Calculated properties

Compound & Symmetry & Case & Theory & Remark & Result \\
\hline
polar Pca2₁ phase of ZrO2 with 6.25 cat.% La and 6.25 cat.% Nb & - & (001) film at -2% biaxial strain, one quasi-random Zr28La2Nb2O64 cell, uniform polarization reversal through the tetragonal structure & r2SCAN+rVV10 & - & mean anion displacement relative to the cations 0.588 Å; effective charge of an anion over its travel -2.05 e \\
β-Si3N4(0001) terminated with 6.0 NH2 and 6.0 NH groups per nm² & - & reaction N-H* + Ge(OEt)4 → N-Ge(OEt)3* + EtOH (first ligand exchange), 1.50 nm² cell & r2SCAN+rVV10 & - & saddle-point distance R(H···O) of the bond formed in the reaction 1.27 Å; saddle-point distance R(Ge···N) of the bond formed in the reaction 1.91 Å; TS bond length of the scissile N-H bond 1.24 Å; TS bond length of the scissile Ge-O bond 2.19 Å; lower bound on the imaginary barrier frequency ω‡ 931 cm-1 \\
Cl atom transfer from adsorbed AlHCl to the Al-terminated Ni2Al3(10-11) surface, leaving AlH* & - & - & optB88-vdW//rev-vdW-DF2 & the same calculation in rev-vdW-DF2 missed its lab check & intrinsic activation energy of the surface step, from the adsorbed reactant 0.21 eV \\
capacitor at V = 0 (film: wurtzite AlN (0001), both electrodes: TiN (111) with Ti termination) & - & 8 cation planes thick, rock-salt TiN strained to fit the film, abrupt single-domain model, with 2/3 N added for each outermost cation at its top interface, polarized away from the top interface & LDA on r2SCAN+rVV10 geometries & the same calculation in HSE06 missed its lab check; an electrode reconstructed & electron barrier Φe at the interface with negative bound polarization charge 2.80 eV; EC − EF at the interface that the polarisation points towards 2.21 eV; φBp at the interface where P points from the electrode into the film 1.51 eV; hole injection barrier at the electrode to which the polarization points 2.10 eV \\
bromellite (beryllia) & - & vacancy on the O sublattice (VO), net spin 0 μB at charge -2 and 1 μB at charge -3 & DD-r2SCAN & a lower electronic state was found; one charge is never the lowest (negative U); such values missed their lab check & vertical emission energy for radiative capture of an electron by the defect in charge state -2 0.14 eV; optical ionization energy (vertical) for electron detrapping from charge -3 3.98 eV; vertical emission energy for recombination of a valence band hole with the defect in charge state -3 7.73 eV; vertical photoionisation energy for hole release from charge state -2 11.57 eV \\
single K atom on unsupported 1H-phase MoSe2 monolayer with a Mo vacancy and three of the Se atoms bonded to it also missing, cut from the upper face & - & - & r2SCAN+rVV10 & not checked against measurements & penetration barrier from above, relative to the landing site 2.58 eV; penetration barrier from below, relative to the landing site 2.56 eV \\
amorphous In-Ga-Zn oxide (In:Ga:Zn = 3:2:1) & - & O atom (bonded to 2 In and 2 Ga; 2.71 Å from the defect) at interstitial H (charge +1; as a hydroxyl; nearest metals In at 2.4 Å, In at 2.6 Å, Ga at 3.0 Å, In at 3.1 Å and In at 3.3 Å) & HSE06 on r2SCAN geometries & such values missed their lab check; a learned potential made the glass & ¹⁷O quadrupolar coupling constant C_Q 3.83 MHz \\
a-InGaZnO4 (low density, 5.53 g/cc) & - & O atom (neighbours Ga at 1.80 Å (which has 4 O), Zn at 1.88 Å (4 O), Zn at 1.95 Å (5 O)), defect-free, quenched sample 5, 1 eV broadening, energy scale calibrated to ZnO's measured peak & LAK with a full core hole on r2SCAN geometries & not checked against measurements; a learned potential made the glass & O K-edge XANES peak height (absolute cross section, peak 1 of 3) 1.16 Mb; O K-edge absorption cross section at the 2nd of 3 peaks 0.73 Mb; O K-edge XANES peak cross-section (peak 3 of 3) 0.45 Mb \\
the reaction Ru(chd)(CO)3* → Ru(chd)(CO)2* + CO* on Al-terminated RuAl(100) precovered with 4.3 C2H5 per nm² & - & 1.61 nm² cell, chd: 1,3-cyclohexadiene & r2SCAN+rVV10//rev-vdW-DF2 & the same calculation in rev-vdW-DF2 missed its lab check on clean surfaces' barriers; the saddle has no imaginary mode on a rigid slab; DFT didn't follow the whole path & intrinsic activation energy of the surface step, from the adsorbed reactant 1.24 eV; apparent activation barrier, referenced to the gas-phase reactant 0.42 eV; ETS(covered) − ETS(clean), both relative to the gas phase 1.32 eV \\
amorphous ZrO2 between Pt(111) electrodes & - & O atom (bonded to 1 Pt at 2.05 Å and 2 Zr at 2.07 to 2.14 Å; 2.1 Å into the amorphous ZrO2 from the electrode's outer plane) in a stack & PBEsol ΔSCF on r2SCAN geometries & atoms' shifts narrowly missed their lab check; one small model of the interface; the oxide's binding energies are probably too high & O 1s BE (vs. EF, calibrated to one measured line) 529.45 eV \\
monoclinic hafnium dioxide & P2_1/c, no. 14 & H–O complex (H_i–O_i), net spin 1 μB at charge -2 and 0 μB at charge -3, in a metastable form at charge -2 & HSE06 & one charge is never the lowest (negative U); the pair isn't bound at some charges; the host also self-traps holes; from an extrapolated curve; such barriers missed their lab check, and real ones can be far lower & classical barrier to hole trapping by the defect in charge state -3, from configuration-coordinate curves 0.54 eV \\
an extra B atom in amorphous NbN & - & relaxed from the largest voids, mean over sites & PBEsol on r2SCAN geometries & the same calculation in r2SCAN missed its lab check; a learned potential made the glass; single hops understate the barrier to diffusion & lowest single-hop migration barrier 1.36 eV; solution energy at the easiest hop's saddle against bulk B 1.51 eV \\